DFT results

wet-etch step in which HCl in water breaks the Al-N bond of the AlN cluster model AlCl₂(H₂O)-NHAl(OH)₂(H₂O), 3 additional explicit water molecules, 1 M preassociated etchant, incoming ligand binds to the metal first by B3LYP-D4/C-PCM (remark: this method missed its lab check; a structure keeps a stray imaginary mode; the metal has fewer neighbors than in many solids, so may react far more easily than its film; the metal may hold too few waters; ωB97M-V's barriers on metals are below measured ones; forms with a further bridge, which can be much lower, were left out) => free energy rise between the two structures that determine the ωB97M-V barrier (25 °C) 81.2 kJ/mol